Calculated properties

crystal & symmetry & case & method & remark & result & expt. \\
\hline
Cu4SiGeSe6 & Cm & - & AK13 & doubtful & harmonic mean of the directional hole effective masses 0.927 m₀ & - \\
Pt$_2$Ag & P$\bar{3}$m1, trigonal & (10$\bar{1}$0)-oriented surface, 11.9 Å thick layer & optB88-vdW & - & D(E) averaged from about 0.2 eV below to about 0.2 eV above E$_F$ 1.025 states/eV per atom & - \\
AgBrCl & - & neutral vacant Br site (Va$_{\mathrm{Br}}$) in a sheet, relative to the pure elements, supercell of 36 atoms & r2SCAN & - & ΔE$_f$ 0.73 eV & - \\
RaB$_2$SnO$_6$ & R$\bar{3}$, rhombohedral & substitutional S on the O site (S$_{\mathrm{O}}$), substituted fraction x = 1/18 & HSE06 & - & substitution energy 3.45 eV & - \\
Ba5CaAs6 & Amm2 & - & HSE06 & - & theoretical bandgap energy 0.90 eV & - \\
La$_4$YGa$_5$ & P4/mmm, tetragonal & (101)-oriented surface, 7.2 Å thick layer & PBEsol & - & D(E) averaged from about 0.2 eV below to about 0.2 eV above E$_F$ 0.863 states/eV per atom & - \\
HfPt$_4$Se$_{10}$ & P$\bar{3}$m1, trigonal & neutral vacant Pt site (Va$_{\mathrm{Pt}}$) (site 1 of 2), supercell size: 45 atoms & rVV10 & - & D(E) averaged from about 0.4 eV below to about 0.4 eV above E$_F$ 0.302 states/eV per atom & - \\
Cs$_2$MgBr$_3$Cl & Immm, orthorhombic & - & PBEsol & - & incompressibility 18 GPa & - \\
RhPd3Au5 & Imm2 & - & MACE-MPA-0 (machine-learned potential) & - & volume 16.7 A^3/atom & - \\
Co & P6/mmm & (0001) surface, 4.0 Å film & optPBE-vdW & - & E$_{surf}$ 2.69 J/m^2 & Co (phase not stated): mean surface energy = 1.95 J/m² (at melting point) \\
Ti$_2$Pd$_2$GaSb & I$\bar{4}$2d, tetragonal & substitutional Nb on the Ti site (Nb$_{\mathrm{Ti}}$), Nb doping level: 25% & LAK & - & theoretical largest gap near E$_F$ 0.755 eV; theoretical HOMO-LUMO energy gap ΔE$_{HL}$ 0.000 eV & - \\
Zr4Cu4Si3GeAs4 & I-42m & - & PET-OMat-S (machine-learned potential) & - & Hill-averaged shear modulus G$_H$ 70.64 GPa; E$_{Hill}$ 178.2 GPa; highest zone-center phonon frequency of the computed cell 302.3 cm⁻¹; E$_{mix}$ (ref. ZrCuGeAs and ZrCuSiAs, both P4/nmm) 2.933 meV per atom; ν$_{VRH}$ 0.261; polycrystalline longitudinal elastic wave velocity v$_l$ 5.667 km/s & - \\